Calculated properties

Crystal & Space group & Functional & Result \\
\hline
cadmium orthosilicate & Fddd & r²SCAN & magnetization M 0.00 Bohr magnetons per atom \\
Hf3MgN & Pm-3m & r²SCAN & mass per unit volume 10.79 g/cc; ΔE vs. competing phases 140 meV atom⁻¹; E_coh per atom 5.82 eV atom⁻¹; N(EF) 0.55 per eV per atom \\